Formula	Space group	Case	Functional	Result
orthorhombic Hf₂ZrGa₃	Cmmm	-	DFT (r2SCAN)	longest Zr bond length in the first coordination shell 3.013 Å
monoclinic ZrSe₃	P2₁/m	biaxial ε∥ = -3%, (001) plane	r2SCAN+D3(BJ)	longest Zr bond length in the first coordination shell 2.820 Å; ε⊥ (normal to the (001) plane) 1.516 %
monoclinic ZrTiSe₄	P2/m	biaxial ε∥ = +1.5%, (100) plane	rVV10	longest Zr bond length in the first coordination shell 2.716 Å; ε⊥ (normal to the (100) plane) -0.987 %
monoclinic ZrScRh₁₀	C2/m	uniaxial [100] strain of -0.75%	DFT (r2SCAN)	longest Zr bond length in the first coordination shell 2.809 Å; mean lateral strain ε_lat 0.267 %